Simulation summary

Compound  System  Theory  Remark  Initial-state part of the O 1s shift (relative to O bonded to H and O in gaseous H2O2) [eV]
α-cristobalite SiO2(101) with 4.9 single silanols per nm²  O atom (in C7H12HfNO2; bonded to H, O and Hf; donating an H bond to O) of the adsorbed product of the step O-Hf(C5H5)(NMe2)2* + H2O2 → O-Hf(C5H5)(NMe2)(OOH)* + HNMe2 (earlier: HfCp(NMe2)3 binds at O-H and loses NMe2 as HNMe2), coverage 0.61 per nm²  r²SCAN ΔSCF on r²SCAN+rVV10 geometries  not checked against measurements; the product may have lower forms  0.44